DFT results

We ran vdW-DF-cx on MgPb3TeS2Se (space group P1) (1.5 GPa) and found that its directionally averaged hole effective mass (harmonic mean) is 0.250 m0.
When LiBaH3 (space group Pm-3m) is calculated with PBEsol+D3(BJ) (remark: without LO-TO splitting), the highest optical phonon frequency at Γ is 959 cm^-1.